Calculated properties

With r2SCAN+SOC, we obtain for the (1 0 0) surface of Ge1 In2 Pd5 (No. 55) (film thickness 11.2 Å) a work function φ of 4.42 eV.
Calculations on FeCo3Ni12 (Amm2) with r²SCAN yield an average nearest-neighbor distance around Fe (CN = 12) of 2.475 Å.
Calculations on the (0 1 0) surface of Ge2 Se1 Te1 (No. 8) (film thickness 4.0 Å) with r²SCAN yield an E_vac − E_VBM of 5.09 eV.
With MS-PBEl, we obtain for the (0 0 1) surface of Ga3 Mg2 Pd2 (No. 12) (film thickness 6.2 Å) a density of states N(E) averaged over approximately EF ± 0.2 eV of 0.842 states/eV per atom.
With HSE12s, we obtain for the (11-20) surface of Pt2 Si1 Sr1 (No. 180) (film thickness 10.3 Å) a work function φ of 3.68 eV.
With HSE06, we obtain for the (10-10) surface of Ba2 Mg1 Sn6 (No. 164) (film thickness 18.0 Å) a work function φ of 2.84 eV.
With TPSSh, we obtain for Sc substituting for W in WMoS2Se2 (Pmn21) (1 in 4) (remark: doubtful: the moment doesn't fit the electron count, so bands are partly filled on this k-mesh) a calculated energy of the lowest unoccupied state relative to the highest occupied state of 0.000 eV, a total spin magnetic moment of the cell of 2 μB and a largest atomic spin magnetic moment of 0.402 μB.
With r²SCAN, we obtain for Sc substituting for Zr in Zr2Pd9Zn (P4/mmm) (1 in 4) a density of states N(E) averaged over approximately EF ± 0.4 eV of 0.525 states/eV per atom.
With BLYP, we obtain for the (1 0 0) surface of C1 Hf1 Ti2 (No. 65) (film thickness 11.4 Å) a calculated energy band gap of 0.00 eV.
With LDA, we obtain for Ag at the Mg position (Ag_Mg) in Ca1 Mg1 O6 Ti2 (No. 146) (1/4 substitution) (remark: doubtful: it includes the strain energy of another functional's geometry) an energy of substitution of 6.29 eV.
With LDA, we obtain for a neutral Sr-on-Ti antisite defect (Sr_Ti) in O6 Sr2 Ta1 Ti1 (No. 225) (vs. pure elements, 40 atoms/cell) (remark: doubtful: it includes the strain energy of another functional's geometry) an energy of formation of 4.60 eV.
With HSE06, we obtain for the (1 0 0) surface of Mo1 Pt4 (No. 87) (film thickness 9.3 Å) a calculated energy band gap of 0.00 eV.